Simulation summary

formula; symmetry; method; elastic stiffness c33 [GPa]; elastic stiffness c44 [GPa]; VRH Poisson's ratio; longitudinal wave velocity of the polycrystalline aggregate [km/s]; shear sound speed (polycrystalline) [km/s]; elastic Debye temperature θD [K]
Sr₂PdZnN; P4/mmm, No. 123; HSE06; 115.0; 31.68; 0.255; 4.190; 2.402; 284.5